Simulation summary

PBEsol predicts that RuNi3Si8 [Cmmm, orthorhombic] has a crystallographic density D_x of 5.163 g/cm³, a nearest-neighbor distance averaged over all atoms of 2.344 Å, a length of lattice vector a of 7.739 Å, a b of 10.87 Å, a lattice parameter c of 3.836 Å and an average of the 8 shortest interatomic distances from the Ru site of 2.392 Å.
Experiment gives CuGaS2 (I-42d) a density of 4.35 g/cm³ (chalcopyrite) and a = 5.347, c = 10.474 Å (chalcopyrite, 298 K). PBE gives chalcopyrite CuGaS2 [I-42d] a crystallographic density D_x of 4.283 g/cm³, a nearest-neighbor distance averaged over all atoms of 2.313 Å, a length of lattice vector a of 5.366 Å, a lattice parameter c of 10.63 Å and an average of the 4 shortest interatomic distances from the S site of 2.316 Å.